Simulation summary

According to r²SCAN+rVV10, ZnO, layered hexagonal, buckling suppressed by constraint, Ca dopant on 25% of cation sites (on a wurtzite-phase (0001) template at +2% epitaxial strain, single quasirandom Zn36Ca12O48 supercell) has a mean Bader charge of Zn of 1.28 e, a mean Bader charge of Ca of 1.51 e and a mean Bader charge of O of -1.34 e.